Relaxed structures from a DFT study of these cases:
- H2 adsorbed on a full inhibitor layer of trichloro(propyl)silane (bound by Si(nPr)Cl3 → SiC3H7Cl2* + Cl*; 1.7 per nm²) on bare TiN(100)
- the reaction C3H7Cl2Si* + H2 → C3H8Cl2Si + H* at a full inhibitor layer of trichloro(propyl)silane (bound by Si(nPr)Cl3 → SiC3H7Cl2* + Cl*; 1.7 per nm²) on bare TiN(100)

They can include metastable forms and reference structures, such as a clean host or a free molecule. Learned potentials proposed many of the starting structures, and made any amorphous part.

A slab (C9Cl9H21N80Si3Ti80), relaxed in r2SCAN+rVV10 with the first 80 atoms held:
202
Lattice="13.3585 0 0 0 13.3585 0 0 0 27.5" pbc="T T F"
N 0 0 6
N 6.679 0 6
Ti 4.676 0.668 6
Ti 11.355 0.668 6
N 2.672 1.336 6
N 9.351 1.336 6
Ti 0.668 2.004 6
Ti 7.347 2.004 6
N 5.343 2.672 6
N 12.023 2.672 6
Ti 3.34 3.34 6
Ti 10.019 3.34 6
N 1.336 4.008 6
N 8.015 4.008 6
Ti 6.011 4.676 6
Ti 12.691 4.676 6
N 4.008 5.343 6
N 10.687 5.343 6
Ti 2.004 6.011 6
Ti 8.683 6.011 6
N 0 6.679 6
N 6.679 6.679 6
Ti 4.676 7.347 6
Ti 11.355 7.347 6
N 2.672 8.015 6
N 9.351 8.015 6
Ti 0.668 8.683 6
Ti 7.347 8.683 6
N 5.343 9.351 6
N 12.023 9.351 6
Ti 3.34 10.019 6
Ti 10.019 10.019 6
N 1.336 10.687 6
N 8.015 10.687 6
Ti 6.011 11.355 6
Ti 12.691 11.355 6
N 4.008 12.023 6
N 10.687 12.023 6
Ti 2.004 12.691 6
Ti 8.683 12.691 6
Ti 0 0 8.112
Ti 6.679 0 8.112
N 4.676 0.668 8.112
N 11.355 0.668 8.112
Ti 2.672 1.336 8.112
Ti 9.351 1.336 8.112
N 0.668 2.004 8.112
N 7.347 2.004 8.112
Ti 5.343 2.672 8.112
Ti 12.023 2.672 8.112
N 3.34 3.34 8.112
N 10.019 3.34 8.112
Ti 1.336 4.008 8.112
Ti 8.015 4.008 8.112
N 6.011 4.676 8.112
N 12.691 4.676 8.112
Ti 4.008 5.343 8.112
Ti 10.687 5.343 8.112
N 2.004 6.011 8.112
N 8.683 6.011 8.112
Ti 0 6.679 8.112
Ti 6.679 6.679 8.112
N 4.676 7.347 8.112
N 11.355 7.347 8.112
Ti 2.672 8.015 8.112
Ti 9.351 8.015 8.112
N 0.668 8.683 8.112
N 7.347 8.683 8.112
Ti 5.343 9.351 8.112
Ti 12.023 9.351 8.112
N 3.34 10.019 8.112
N 10.019 10.019 8.112
Ti 1.336 10.687 8.112
Ti 8.015 10.687 8.112
N 6.011 11.355 8.112
N 12.691 11.355 8.112
Ti 4.008 12.023 8.112
Ti 10.687 12.023 8.112
N 2.004 12.691 8.112
N 8.683 12.691 8.112
N 6.676 0.001 10.247
Ti 4.65 0.698 10.217
Ti 11.34 0.658 10.236
Ti 0.696 1.997 10.222
Ti 7.352 2.018 10.238
N 5.348 2.672 10.222
N 12.024 2.668 10.245
Ti 3.351 3.321 10.228
Ti 10.007 3.351 10.233
N 1.333 4.013 10.247
Ti 5.999 4.658 10.229
Ti 12.656 4.686 10.219
Ti 2.024 6.021 10.238
Ti 8.712 5.984 10.23
N 6.685 6.679 10.248
Ti 4.661 7.359 10.236
Ti 11.357 7.352 10.224
N 2.664 8.013 10.231
N 9.348 8.017 10.248
Ti 0.665 8.691 10.241
Ti 7.343 8.703 10.239
N 5.342 9.349 10.249
Ti 3.334 9.99 10.23
Ti 10.039 10.035 10.236
Ti 6.016 11.338 10.232
Ti 12.681 11.335 10.236
N 4.009 12.021 10.241
N 10.693 12.024 10.227
Ti 2.003 12.696 10.225
Ti 8.704 12.676 10.223
N 2.669 1.334 10.265
N 9.348 1.337 10.252
N 8.009 4.009 10.255
N 4.009 5.341 10.255
N 10.687 5.345 10.269
N 0.005 6.679 10.251
N 12.025 9.348 10.273
N 1.335 10.689 10.256
N 8.021 10.687 10.254
N 13.355 13.354 10.252
Ti 12.014 2.679 12.234
Ti 1.343 4.002 12.237
Ti 6.682 6.692 12.235
Ti 9.354 8.016 12.245
Ti 4.009 12.035 12.232
Ti 6.677 13.355 12.233
Ti 0.007 0.012 12.252
N 4.681 0.657 12.342
N 11.368 0.678 12.345
Ti 9.338 1.334 12.318
N 0.65 2.011 12.337
N 7.345 1.992 12.34
Ti 5.339 2.641 12.326
N 3.328 3.341 12.312
N 10.018 3.332 12.34
Ti 8.014 4.017 12.326
N 6.015 4.694 12.28
N 12.704 4.668 12.331
Ti 4.01 5.352 12.32
N 8.677 6.022 12.34
Ti 13.356 6.671 12.254
N 4.687 7.339 12.34
N 11.354 7.34 12.293
Ti 2.671 7.993 12.34
N 0.663 8.678 12.339
Ti 5.352 9.358 12.32
N 3.351 10.033 12.277
N 10.015 10.013 12.311
Ti 1.333 10.69 12.317
Ti 8.001 10.688 12.32
Ti 10.713 12.018 12.329
N 2.004 12.688 12.32
N 8.667 12.698 12.279
N 1.998 6 12.377
N 7.355 8.679 12.381
N 6.006 11.369 12.357
N 12.7 11.359 12.364
Ti 2.663 1.33 12.467
Ti 10.687 5.345 12.496
Ti 12.028 9.344 12.49
Cl 2.605 1.328 14.798
Si 5.533 3.308 14.839
Cl 10.766 5.362 14.791
Si 2.919 8.714 14.849
Cl 11.881 9.204 14.796
Si 10.037 12.249 14.848
Cl 9.26 0.973 14.905
Cl 7.569 4.121 14.945
Cl 4.326 5.157 14.95
H 0.716 6.865 14.924
Cl 5.009 9.394 14.95
Cl 1.842 10.62 14.932
H 12.375 0.462 15.005
Cl 8.192 11.056 14.957
H 5.413 0.573 15.717
H 13.262 12.45 15.702
C 12.785 0.046 15.937
H 1.417 5.658 16.006
C 0.745 6.52 15.967
H 13.095 6.194 16.22
H 0.201 0.733 16.277
H 6.919 1.119 16.437
C 5.315 2.565 16.545
C 5.834 1.121 16.57
C 2.659 8.092 16.602
C 10.666 12.136 16.615
H 3.355 7.257 16.743
H 11.124 11.145 16.697
H 4.242 2.579 16.76
H 0.54 8.493 16.786
C 1.219 7.642 16.883
C 11.682 13.228 16.976
H 11.161 0.821 17.115
H 5.814 3.178 17.303
H 2.967 8.881 17.297
H 9.812 12.154 17.299
C 5.467 0.39 17.854
H 1.151 7.308 17.923
H 5.854 12.727 17.851
H 12.135 12.981 17.94
H 4.382 0.34 17.97
H 5.875 0.904 18.727

A slab (C9Cl9H23N80Si3Ti80), relaxed in r2SCAN+rVV10 with the first 80 atoms held:
204
Lattice="13.3585 0 0 0 13.3585 0 0 0 27.5" pbc="T T F"
N 0 0 6
N 6.679 0 6
Ti 4.676 0.668 6
Ti 11.355 0.668 6
N 2.672 1.336 6
N 9.351 1.336 6
Ti 0.668 2.004 6
Ti 7.347 2.004 6
N 5.343 2.672 6
N 12.023 2.672 6
Ti 3.34 3.34 6
Ti 10.019 3.34 6
N 1.336 4.008 6
N 8.015 4.008 6
Ti 6.011 4.676 6
Ti 12.691 4.676 6
N 4.008 5.343 6
N 10.687 5.343 6
Ti 2.004 6.011 6
Ti 8.683 6.011 6
N 0 6.679 6
N 6.679 6.679 6
Ti 4.676 7.347 6
Ti 11.355 7.347 6
N 2.672 8.015 6
N 9.351 8.015 6
Ti 0.668 8.683 6
Ti 7.347 8.683 6
N 5.343 9.351 6
N 12.023 9.351 6
Ti 3.34 10.019 6
Ti 10.019 10.019 6
N 1.336 10.687 6
N 8.015 10.687 6
Ti 6.011 11.355 6
Ti 12.691 11.355 6
N 4.008 12.023 6
N 10.687 12.023 6
Ti 2.004 12.691 6
Ti 8.683 12.691 6
Ti 0 0 8.112
Ti 6.679 0 8.112
N 4.676 0.668 8.112
N 11.355 0.668 8.112
Ti 2.672 1.336 8.112
Ti 9.351 1.336 8.112
N 0.668 2.004 8.112
N 7.347 2.004 8.112
Ti 5.343 2.672 8.112
Ti 12.023 2.672 8.112
N 3.34 3.34 8.112
N 10.019 3.34 8.112
Ti 1.336 4.008 8.112
Ti 8.015 4.008 8.112
N 6.011 4.676 8.112
N 12.691 4.676 8.112
Ti 4.008 5.343 8.112
Ti 10.687 5.343 8.112
N 2.004 6.011 8.112
N 8.683 6.011 8.112
Ti 0 6.679 8.112
Ti 6.679 6.679 8.112
N 4.676 7.347 8.112
N 11.355 7.347 8.112
Ti 2.672 8.015 8.112
Ti 9.351 8.015 8.112
N 0.668 8.683 8.112
N 7.347 8.683 8.112
Ti 5.343 9.351 8.112
Ti 12.023 9.351 8.112
N 3.34 10.019 8.112
N 10.019 10.019 8.112
Ti 1.336 10.687 8.112
Ti 8.015 10.687 8.112
N 6.011 11.355 8.112
N 12.691 11.355 8.112
Ti 4.008 12.023 8.112
Ti 10.687 12.023 8.112
N 2.004 12.691 8.112
N 8.683 12.691 8.112
N 6.677 0.001 10.247
Ti 4.653 0.698 10.216
Ti 11.344 0.669 10.245
Ti 0.685 2 10.228
Ti 7.354 2.018 10.238
N 5.349 2.672 10.222
N 12.024 2.666 10.236
Ti 3.352 3.319 10.228
Ti 10.018 3.346 10.246
N 1.333 4.013 10.247
Ti 5.997 4.657 10.227
Ti 12.651 4.674 10.229
Ti 2.022 6.022 10.238
Ti 8.711 5.982 10.229
N 6.684 6.679 10.247
Ti 4.66 7.358 10.235
Ti 11.358 7.355 10.223
N 2.665 8.013 10.23
N 9.348 8.016 10.248
Ti 0.666 8.692 10.239
Ti 7.343 8.704 10.238
N 5.343 9.349 10.249
Ti 3.335 9.989 10.229
Ti 10.038 10.032 10.234
Ti 6.015 11.338 10.231
Ti 12.68 11.334 10.236
N 4.008 12.022 10.24
N 10.693 12.025 10.228
Ti 2.004 12.697 10.224
Ti 8.705 12.677 10.223
N 2.668 1.333 10.265
N 9.35 1.338 10.255
N 8.012 4.007 10.256
N 4.007 5.34 10.254
N 10.686 5.346 10.271
N 0.003 6.676 10.251
N 12.026 9.348 10.272
N 1.336 10.689 10.256
N 8.021 10.688 10.252
N 13.355 13.354 10.252
Ti 0.01 0.005 12.25
Ti 1.346 4.005 12.237
Ti 6.68 6.692 12.233
Ti 9.353 8.018 12.244
Ti 4.008 12.034 12.231
Ti 6.676 13.355 12.232
N 4.68 0.657 12.342
N 11.367 0.67 12.348
Ti 9.336 1.332 12.321
N 0.658 2.008 12.33
N 7.344 1.992 12.34
Ti 5.338 2.641 12.326
Ti 12.017 2.676 12.273
N 3.329 3.341 12.312
N 10.013 3.335 12.35
Ti 8.015 4.017 12.327
N 6.014 4.693 12.279
N 12.706 4.675 12.334
Ti 4.01 5.351 12.319
N 8.674 6.023 12.337
Ti 13.356 6.672 12.253
N 4.687 7.339 12.337
N 11.354 7.344 12.291
Ti 2.673 7.992 12.338
N 0.664 8.678 12.338
Ti 5.354 9.359 12.318
N 3.351 10.033 12.275
N 10.014 10.012 12.308
Ti 1.333 10.688 12.316
Ti 8 10.687 12.318
Ti 10.712 12.019 12.332
N 2.004 12.687 12.32
N 8.666 12.696 12.28
N 1.998 6 12.377
N 7.354 8.679 12.38
N 6.005 11.368 12.357
N 12.7 11.358 12.364
Ti 2.661 1.331 12.466
Ti 10.682 5.353 12.481
Ti 12.026 9.344 12.488
H 12.273 2.432 14.437
H 11.861 3.072 14.456
Cl 2.581 1.334 14.801
Si 5.528 3.312 14.84
Cl 10.734 5.43 14.791
Si 2.926 8.706 14.847
Cl 11.884 9.217 14.798
Cl 9.245 0.957 14.908
Cl 7.565 4.122 14.949
Cl 4.322 5.163 14.944
H 0.741 6.838 14.932
Cl 5.017 9.381 14.948
Cl 1.857 10.616 14.929
Cl 8.174 11.037 14.947
Si 10.019 12.229 14.854
H 12.475 0.196 15.035
H 5.447 0.584 15.758
H 13.269 12.235 15.9
C 0.741 6.518 15.983
C 12.819 13.222 16.026
H 1.395 5.644 16.056
H 13.08 6.218 16.223
H 0.239 0.556 16.344
H 6.924 1.164 16.509
C 5.835 1.153 16.613
C 5.298 2.589 16.552
C 2.663 8.088 16.602
C 10.605 12.115 16.637
H 4.221 2.592 16.748
H 3.35 7.247 16.745
H 11.02 11.107 16.749
H 0.546 8.506 16.767
C 1.219 7.652 16.882
C 11.653 13.171 17.006
H 11.177 0.795 17.065
H 5.774 3.222 17.308
H 2.977 8.876 17.293
H 9.733 12.18 17.296
C 5.444 0.44 17.9
H 1.142 7.336 17.927
H 5.848 12.784 17.93
H 4.357 0.373 17.985
H 12.037 12.955 18.007
H 5.816 0.979 18.775

A slab (C9Cl9H23N80Si3Ti80), relaxed in r2SCAN+rVV10 with the first 80 atoms held:
204
Lattice="13.3585 0 0 0 13.3585 0 0 0 27.5" pbc="T T F"
N 0 0 6
N 6.679 0 6
Ti 4.676 0.668 6
Ti 11.355 0.668 6
N 2.672 1.336 6
N 9.351 1.336 6
Ti 0.668 2.004 6
Ti 7.347 2.004 6
N 5.343 2.672 6
N 12.023 2.672 6
Ti 3.34 3.34 6
Ti 10.019 3.34 6
N 1.336 4.008 6
N 8.015 4.008 6
Ti 6.011 4.676 6
Ti 12.691 4.676 6
N 4.008 5.343 6
N 10.687 5.343 6
Ti 2.004 6.011 6
Ti 8.683 6.011 6
N 0 6.679 6
N 6.679 6.679 6
Ti 4.676 7.347 6
Ti 11.355 7.347 6
N 2.672 8.015 6
N 9.351 8.015 6
Ti 0.668 8.683 6
Ti 7.347 8.683 6
N 5.343 9.351 6
N 12.023 9.351 6
Ti 3.34 10.019 6
Ti 10.019 10.019 6
N 1.336 10.687 6
N 8.015 10.687 6
Ti 6.011 11.355 6
Ti 12.691 11.355 6
N 4.008 12.023 6
N 10.687 12.023 6
Ti 2.004 12.691 6
Ti 8.683 12.691 6
Ti 0 0 8.112
Ti 6.679 0 8.112
N 4.676 0.668 8.112
N 11.355 0.668 8.112
Ti 2.672 1.336 8.112
Ti 9.351 1.336 8.112
N 0.668 2.004 8.112
N 7.347 2.004 8.112
Ti 5.343 2.672 8.112
Ti 12.023 2.672 8.112
N 3.34 3.34 8.112
N 10.019 3.34 8.112
Ti 1.336 4.008 8.112
Ti 8.015 4.008 8.112
N 6.011 4.676 8.112
N 12.691 4.676 8.112
Ti 4.008 5.343 8.112
Ti 10.687 5.343 8.112
N 2.004 6.011 8.112
N 8.683 6.011 8.112
Ti 0 6.679 8.112
Ti 6.679 6.679 8.112
N 4.676 7.347 8.112
N 11.355 7.347 8.112
Ti 2.672 8.015 8.112
Ti 9.351 8.015 8.112
N 0.668 8.683 8.112
N 7.347 8.683 8.112
Ti 5.343 9.351 8.112
Ti 12.023 9.351 8.112
N 3.34 10.019 8.112
N 10.019 10.019 8.112
Ti 1.336 10.687 8.112
Ti 8.015 10.687 8.112
N 6.011 11.355 8.112
N 12.691 11.355 8.112
Ti 4.008 12.023 8.112
Ti 10.687 12.023 8.112
N 2.004 12.691 8.112
N 8.683 12.691 8.112
N 6.676 0 10.246
Ti 4.651 0.699 10.217
Ti 11.341 0.658 10.234
Ti 0.696 1.996 10.221
Ti 7.352 2.015 10.236
N 5.349 2.672 10.222
N 12.024 2.668 10.245
Ti 3.352 3.32 10.228
Ti 10.007 3.352 10.231
N 1.333 4.013 10.246
Ti 6 4.656 10.227
Ti 12.656 4.687 10.219
Ti 2.024 6.021 10.237
Ti 8.714 5.993 10.237
N 6.684 6.678 10.248
Ti 4.659 7.359 10.235
Ti 11.345 7.356 10.238
N 2.665 8.013 10.23
N 9.349 8.017 10.238
Ti 0.666 8.688 10.241
Ti 7.355 8.699 10.246
N 5.345 9.349 10.249
Ti 3.333 9.99 10.227
Ti 10.034 10.025 10.246
Ti 6.015 11.338 10.231
Ti 12.681 11.335 10.237
N 4.009 12.022 10.241
N 10.692 12.021 10.227
Ti 2.003 12.697 10.224
Ti 8.706 12.676 10.223
N 2.669 1.333 10.265
N 9.349 1.338 10.25
N 8.01 4.01 10.254
N 4.009 5.34 10.254
N 10.687 5.346 10.271
N 0.001 6.679 10.252
N 12.024 9.347 10.276
N 1.335 10.688 10.256
N 8.022 10.687 10.255
N 13.355 13.354 10.252
Ti 12.015 2.675 12.235
Ti 1.342 4.003 12.235
Ti 6.673 6.687 12.232
Ti 4.009 12.034 12.231
Ti 6.675 13.356 12.232
Ti 0.007 0.01 12.253
N 4.681 0.658 12.341
N 11.369 0.678 12.343
Ti 9.337 1.335 12.315
N 0.651 2.011 12.336
N 7.345 1.993 12.339
Ti 5.341 2.643 12.326
N 3.328 3.341 12.312
N 10.017 3.33 12.335
Ti 8.014 4.018 12.325
N 6.014 4.692 12.28
N 12.707 4.666 12.325
Ti 4.007 5.35 12.318
N 8.675 6.014 12.342
Ti 13.356 6.672 12.255
N 4.685 7.338 12.339
N 11.357 7.337 12.309
Ti 2.672 7.993 12.339
Ti 9.342 8.013 12.279
N 0.667 8.678 12.337
Ti 5.353 9.359 12.318
N 3.351 10.034 12.275
N 10.016 10.017 12.319
Ti 1.336 10.69 12.315
Ti 8 10.695 12.321
Ti 10.713 12.021 12.331
N 2.005 12.688 12.318
N 8.666 12.699 12.28
N 1.998 6 12.377
N 7.344 8.682 12.376
N 6.005 11.37 12.357
N 12.701 11.361 12.364
Ti 2.664 1.331 12.466
Ti 10.693 5.336 12.493
Ti 12.033 9.348 12.48
H 8.942 7.945 14.401
H 9.684 8.105 14.46
Cl 2.606 1.325 14.797
Si 5.532 3.31 14.839
Cl 10.807 5.282 14.793
Si 2.923 8.719 14.849
Cl 11.961 9.24 14.807
Si 10.038 12.267 14.848
Cl 9.274 0.993 14.901
Cl 7.567 4.129 14.946
Cl 4.323 5.157 14.949
H 0.727 6.858 14.941
Cl 5.02 9.387 14.947
Cl 1.866 10.635 14.933
H 12.337 0.526 15.004
Cl 8.182 11.086 14.961
H 5.422 0.574 15.723
H 13.243 12.504 15.661
C 12.763 0.093 15.922
H 1.443 5.654 16.018
C 0.765 6.512 15.983
H 13.12 6.179 16.242
H 0.18 0.776 16.264
H 6.933 1.135 16.421
C 5.32 2.568 16.546
C 5.85 1.128 16.569
C 2.673 8.098 16.604
C 10.664 12.155 16.615
H 3.377 7.269 16.742
H 11.124 11.165 16.697
H 4.247 2.573 16.762
H 0.553 8.483 16.806
C 1.24 7.636 16.896
C 11.677 13.25 16.974
H 11.152 0.837 17.133
H 5.815 3.184 17.303
H 2.979 8.89 17.296
H 9.81 12.172 17.299
C 5.508 0.398 17.861
H 1.184 7.301 17.936
H 5.904 12.739 17.855
H 12.147 12.994 17.929
H 4.426 0.339 17.993
H 5.924 0.919 18.726

A slab (C9Cl9H21N80Si3Ti80), relaxed in r2SCAN+rVV10 with the first 80 atoms held:
202
Lattice="13.3585 0 0 0 13.3585 0 0 0 27.5" pbc="T T F"
N 0 0 6
N 6.679 0 6
Ti 4.676 0.668 6
Ti 11.355 0.668 6
N 2.672 1.336 6
N 9.351 1.336 6
Ti 0.668 2.004 6
Ti 7.347 2.004 6
N 5.343 2.672 6
N 12.023 2.672 6
Ti 3.34 3.34 6
Ti 10.019 3.34 6
N 1.336 4.008 6
N 8.015 4.008 6
Ti 6.011 4.676 6
Ti 12.691 4.676 6
N 4.008 5.343 6
N 10.687 5.343 6
Ti 2.004 6.011 6
Ti 8.683 6.011 6
N 0 6.679 6
N 6.679 6.679 6
Ti 4.676 7.347 6
Ti 11.355 7.347 6
N 2.672 8.015 6
N 9.351 8.015 6
Ti 0.668 8.683 6
Ti 7.347 8.683 6
N 5.343 9.351 6
N 12.023 9.351 6
Ti 3.34 10.019 6
Ti 10.019 10.019 6
N 1.336 10.687 6
N 8.015 10.687 6
Ti 6.011 11.355 6
Ti 12.691 11.355 6
N 4.008 12.023 6
N 10.687 12.023 6
Ti 2.004 12.691 6
Ti 8.683 12.691 6
Ti 0 0 8.112
Ti 6.679 0 8.112
N 4.676 0.668 8.112
N 11.355 0.668 8.112
Ti 2.672 1.336 8.112
Ti 9.351 1.336 8.112
N 0.668 2.004 8.112
N 7.347 2.004 8.112
Ti 5.343 2.672 8.112
Ti 12.023 2.672 8.112
N 3.34 3.34 8.112
N 10.019 3.34 8.112
Ti 1.336 4.008 8.112
Ti 8.015 4.008 8.112
N 6.011 4.676 8.112
N 12.691 4.676 8.112
Ti 4.008 5.343 8.112
Ti 10.687 5.343 8.112
N 2.004 6.011 8.112
N 8.683 6.011 8.112
Ti 0 6.679 8.112
Ti 6.679 6.679 8.112
N 4.676 7.347 8.112
N 11.355 7.347 8.112
Ti 2.672 8.015 8.112
Ti 9.351 8.015 8.112
N 0.668 8.683 8.112
N 7.347 8.683 8.112
Ti 5.343 9.351 8.112
Ti 12.023 9.351 8.112
N 3.34 10.019 8.112
N 10.019 10.019 8.112
Ti 1.336 10.687 8.112
Ti 8.015 10.687 8.112
N 6.011 11.355 8.112
N 12.691 11.355 8.112
Ti 4.008 12.023 8.112
Ti 10.687 12.023 8.112
N 2.004 12.691 8.112
N 8.683 12.691 8.112
N 6.676 0.001 10.247
Ti 4.65 0.699 10.217
Ti 11.34 0.657 10.235
Ti 0.696 1.997 10.221
Ti 7.353 2.017 10.238
N 5.349 2.672 10.222
N 12.024 2.667 10.245
Ti 3.352 3.32 10.228
Ti 10.008 3.351 10.233
N 1.333 4.013 10.247
Ti 5.999 4.658 10.229
Ti 12.655 4.685 10.219
Ti 2.024 6.021 10.239
Ti 8.712 5.983 10.23
N 6.684 6.679 10.248
Ti 4.66 7.358 10.236
Ti 11.357 7.353 10.225
N 2.665 8.013 10.23
N 9.348 8.017 10.249
Ti 0.665 8.691 10.241
Ti 7.343 8.702 10.239
N 5.343 9.349 10.249
Ti 3.334 9.989 10.229
Ti 10.039 10.034 10.235
Ti 6.015 11.338 10.232
Ti 12.681 11.334 10.236
N 4.009 12.021 10.241
N 10.693 12.024 10.227
Ti 2.003 12.696 10.225
Ti 8.704 12.676 10.223
N 2.669 1.333 10.266
N 9.349 1.338 10.252
N 8.009 4.009 10.255
N 4.009 5.34 10.255
N 10.687 5.346 10.269
N 0.004 6.678 10.251
N 12.025 9.347 10.273
N 1.336 10.688 10.256
N 8.021 10.687 10.254
N 13.355 13.354 10.252
Ti 12.014 2.677 12.235
Ti 1.343 4.003 12.237
Ti 6.68 6.692 12.234
Ti 9.354 8.015 12.245
Ti 4.007 12.035 12.232
Ti 6.676 13.355 12.233
Ti 0.008 0.011 12.252
N 4.681 0.657 12.341
N 11.369 0.678 12.344
Ti 9.337 1.335 12.318
N 0.65 2.011 12.337
N 7.345 1.992 12.34
Ti 5.34 2.642 12.326
N 3.328 3.341 12.312
N 10.019 3.333 12.341
Ti 8.015 4.018 12.326
N 6.015 4.693 12.281
N 12.704 4.668 12.33
Ti 4.01 5.351 12.32
N 8.677 6.022 12.339
Ti 13.356 6.672 12.253
N 4.687 7.339 12.34
N 11.354 7.34 12.294
Ti 2.673 7.992 12.34
N 0.663 8.678 12.339
Ti 5.353 9.359 12.32
N 3.351 10.033 12.276
N 10.015 10.013 12.311
Ti 1.332 10.688 12.317
Ti 8.001 10.688 12.32
Ti 10.713 12.019 12.33
N 2.004 12.688 12.321
N 8.666 12.698 12.279
N 1.998 6 12.378
N 7.355 8.679 12.382
N 6.006 11.369 12.358
N 12.7 11.359 12.365
Ti 2.663 1.331 12.467
Ti 10.688 5.343 12.497
Ti 12.026 9.344 12.491
Cl 2.607 1.331 14.798
Si 5.534 3.308 14.839
Cl 10.763 5.365 14.791
Si 2.92 8.712 14.848
Cl 11.88 9.207 14.798
Si 10.035 12.25 14.848
Cl 9.261 0.975 14.903
Cl 7.569 4.123 14.945
H 0.698 6.875 14.926
Cl 5.01 9.392 14.95
Cl 1.843 10.617 14.931
H 12.394 0.43 14.994
Cl 4.327 5.157 14.95
Cl 8.19 11.058 14.957
H 5.412 0.575 15.703
H 13.253 12.407 15.701
C 12.796 0.014 15.93
H 1.428 5.663 15.984
C 0.747 6.518 15.964
H 13.105 6.179 16.228
H 0.224 0.689 16.263
H 6.915 1.109 16.437
C 5.317 2.562 16.544
C 5.829 1.116 16.562
C 2.661 8.091 16.602
C 10.659 12.142 16.617
H 3.359 7.258 16.743
H 11.103 11.145 16.709
H 4.244 2.58 16.76
H 0.542 8.487 16.795
C 1.223 7.636 16.884
C 11.689 13.224 16.968
H 11.182 0.825 17.096
H 5.819 3.17 17.303
H 2.967 8.882 17.295
H 9.804 12.178 17.299
C 5.45 0.378 17.84
H 5.83 12.713 17.831
H 4.364 0.334 17.949
H 1.16 7.296 17.922
H 12.138 12.98 17.936
H 5.856 0.884 18.719
